formula  space group  theory  result
intermetallic PdAl2  Fm-3m, cubic  r2SCAN meta-GGA  minimum anti-site pair energy 2.19 eV
La5IrSe4  I4/mmm  r2SCAN meta-GGA  magnetic moment 0.0 μB per atom